First-principles data

At the transition-state theory on rev-vdW-DF2//r2SCAN+rVV10 level, the reaction MoCl5 → MoCl4* + Cl* at a full inhibitor layer of isopropanol (bound by iPrOH → C3H7O* + ½ H2; 5.0 per nm²) on bare TiN(100) surface (10 Pa gas pressure, 1.78 nm² cell) (remark: not checked against measurements; a product has no bond to the surface, and might desorb; each molecule is taken to wait as the bound ion; from a constrained structure, not a true saddle; the adsorbed precursor is ionized, so this holds only at about one per cell; the product can fall back, so it assumes a further step that takes 1 s; with estimated vibrations) shows a log10(r_net / s⁻¹) per site at 250 °C, competing reactions neglected of -1.8, a log10(r_net / s⁻¹) per site at 400 °C, competing reactions neglected of -3.2 and a log10(r_net / s⁻¹) per site at 550 °C, competing reactions neglected of -5.3.
According to transition-state theory on rev-vdW-DF2//r2SCAN+rVV10, the reaction C5H9O* → C4H9* + CO* at a full inhibitor layer of pivalic acid (bound by tBuCOOH → C5H9O* + O* + ½ H2; 2.6 per nm²) on Mo (110), bare (surface cell area 1.54 nm²) (remark: r2SCAN+rVV10 missed its lab check on layers' densities and losses; faster ways of decomposing weren't searched; the product can fall back, so it assumes a further step that takes 1 s; the products may lie far above their lowest places; with estimated vibrations) has a log10(r_net / s⁻¹) per site at 150 °C, competing reactions neglected of -17.9, a log10(r_net / s⁻¹) per site at 250 °C, competing reactions neglected of -14.5, a log10(r_net / s⁻¹) per site at 350 °C, competing reactions neglected of -12.2 and a log10(r_net / s⁻¹) per site at 450 °C, competing reactions neglected of -10.6.